Calculated properties

transition-state theory on HSE06-D3(BJ)//r2SCAN+rVV10 with a ωB97M-V cluster correction run on (101) surface of α-cristobalite SiO2 with a single-silanol density of 4.9 nm⁻², etch step (*O)2SiF2 + H2(g) → (*O)SiHF2 + *OH (H2 breaking the Si-O back bond; once the site has reacted with 1 HF), cell area 1.63 nm² (remark: r2SCAN+rVV10 missed its lab check on barriers) finished: log10 of the rate of crossing the barrier in s⁻¹ (from the gas at 1 Torr, per free site, 25 °C) = -37.5, log10 of the rate of crossing the barrier in s⁻¹ (from the gas at 1 Torr, per free site, 250 °C) = -20.1, log10 of the rate of crossing the barrier in s⁻¹ (from the gas at 1 Torr, per free site, 600 °C) = -10.8
transition-state theory on r2SCAN+rVV10 run on Si0.5Ge0.5(100)-(2×1), with one H on each dimer atom, etch step (*GeH)(*Si)2SiH + H2O(g) → (*GeH)(*Si)SiH(OH) + *SiH (H2O breaking the Si-Si back bond), at the Si that starts bonded to H at 1.49, Si at 2.35, Si at 2.36 and Ge at 2.46 Å, whose 2.36 Å bond breaks, 1.22 nm² cell (remark: this method missed its lab check on barriers; one random arrangement of the alloy) finished: log10 of the rate of crossing the barrier in s⁻¹ (from the gas at 1 Torr, per free site, 25 °C) = -19.0, log10 of the rate of crossing the barrier in s⁻¹ (from the gas at 1 Torr, per free site, 250 °C) = -9.9, log10 of the rate of crossing the barrier in s⁻¹ (from the gas at 1 Torr, per free site, 600 °C) = -4.9, log10 of the rate constant of crossing the barrier in s⁻¹ (from the adsorbed state, 25 °C) = -13.9, log10 of the rate constant of crossing the barrier in s⁻¹ (from the adsorbed state, 250 °C) = -3.4
transition-state theory on HSE06-D3(BJ)//r2SCAN+rVV10 with a ωB97M-V cluster correction run on hydrogen-terminated Si(110) surface, reaction SnCl2(g) + H* → SnHCl2* (insertion in a surface bond) at a surface Si atom, cell area 1.25 nm² (remark: not checked against measurements) finished: log10 of the rate of crossing the barrier in s⁻¹ (from the gas at 1 Torr, per free site, 400 °C) = -7.5, log10 of the rate of crossing the barrier in s⁻¹ (from the gas at 1 Torr, per free site, 600 °C) = -5.4, log10 of the rate of crossing the barrier in s⁻¹ (from the gas at 1 Torr, per free site, 800 °C) = -4.0, log10 of the rate of crossing the barrier in s⁻¹ (from the gas at 1 Torr, per free site, 1000 °C) = -3.1, log10 of the rate constant of crossing the barrier in s⁻¹ (from the adsorbed state, 400 °C) = -0.5, log10 of the rate constant of crossing the barrier in s⁻¹ (from the adsorbed state, 600 °C) = 2.5
transition-state theory on RPBE//r2SCAN+rVV10 run on Ge(100)-(2×1) with H-Ge-Ge-H surface dimers, reaction Ge-H* + WF6 → Ge-WF5* + HF (ligand exchange on a hydrogen-ended surface), 1.28 nm² supercell (remark: not checked against measurements) finished: log10 of the rate of crossing the barrier in s⁻¹ (from the gas at 1 Torr, per free site, 100 °C) = -25.7, log10 of the rate of crossing the barrier in s⁻¹ (from the gas at 1 Torr, per free site, 200 °C) = -20.0, log10 of the rate of crossing the barrier in s⁻¹ (from the gas at 1 Torr, per free site, 300 °C) = -16.2, log10 of the rate of crossing the barrier in s⁻¹ (from the gas at 1 Torr, per free site, 400 °C) = -13.5
transition-state theory on HSE06-D3(BJ)//r2SCAN+rVV10 run on amorphous Si3N4 slab bearing 4.3 NH2 and 4.3 NH per square nanometer of surface, etch step (*N)2SiF2 + HF(g) → (*N)SiF3 + *NH (HF breaking the Si-N back bond; once the site has reacted with 1 HF), fourfold-coordinated Si, initially 1.59/1.61 Å from its F neighbors and 1.73/1.75 Å from its N neighbors, 1.73 Å bond dissociates, 1.16 nm² simulation cell (remark: r2SCAN+rVV10 missed its lab check on barriers; its edge-sharing tetrahedra may be unusually reactive; one patch of a glass that a learned potential made; one site of one small amorphous model; the surface is metastable, as it has a lower form) finished: log10 of the rate of crossing the barrier in s⁻¹ (from the gas at 1 Torr, per free site, 25 °C) = -13.3, log10 of the rate of crossing the barrier in s⁻¹ (from the gas at 1 Torr, per free site, 250 °C) = -6.5, log10 of the rate of crossing the barrier in s⁻¹ (from the gas at 1 Torr, per free site, 600 °C) = -2.9, log10 of the rate constant of crossing the barrier in s⁻¹ (from the adsorbed state, 25 °C) = -9.3, log10 of the rate constant of crossing the barrier in s⁻¹ (from the adsorbed state, 250 °C) = 0.0, log10 of the rate constant of crossing the barrier in s⁻¹ (from the adsorbed state, 600 °C) = 4.9
transition-state theory on HSE06-D3(BJ)//r2SCAN+rVV10 run on clean Si(001)-2x1, one subsurface C just under the site, reaction SiH3CH3(g) → SiH2CH3* + H* (dissociative adsorption) at the two atoms of one dimer (bare Si and bare Si), 2.36 nm² supercell (remark: r2SCAN+rVV10 missed its lab check on barriers) finished: log10 of the rate of crossing the barrier in s⁻¹ (from the gas at 1 Torr, per free site, 400 °C) = 4.5, log10 of the rate of crossing the barrier in s⁻¹ (from the gas at 1 Torr, per free site, 600 °C) = 3.9, log10 of the rate of crossing the barrier in s⁻¹ (from the gas at 1 Torr, per free site, 800 °C) = 3.6, log10 of the rate of crossing the barrier in s⁻¹ (from the gas at 1 Torr, per free site, 1000 °C) = 3.4, log10 of the rate constant of crossing the barrier in s⁻¹ (from the adsorbed state, 400 °C) = 9.5, log10 of the rate constant of crossing the barrier in s⁻¹ (from the adsorbed state, 600 °C) = 10.0